Calculated properties

| Crystal | Symmetry | Method | Remark | Result |
|---|---|---|---|---|
| AlZn₃Au₄La₂ | P4̄m2 | DFT-r2SCAN | - | compression modulus 97 GPa |
| Cr6C2N | P-31m | DFT-r2SCAN | - | computed Eg 0.0 eV |
| AuCu₄Dy | F4̄3m | DFT-r2SCAN | - | compression modulus 134 GPa |
| Ag₄Mg₂LaCa | R3̄m | DFT-r2SCAN | metallic, and in good metals electrons carry most of the heat | Pugh's ratio B/G 7.40; longitudinal acoustic velocity 3.27 km s⁻¹; transverse speed of sound 1.11 km s⁻¹; average acoustic velocity 1.26 km s⁻¹; Debye characteristic temperature 132 K; minimum lattice thermal conductivity κ_min 0.38 W m-1 K-1 |